1. bcc Mo Σ3(110) twist GB with Sn solute, 1.19 solute atoms per nm²: r²SCAN (remark: this method missed its lab check) solute segregation energy from its most stable site in bulk Mo to the most favourable segregation site (negative for exothermic segregation) -0.14 eV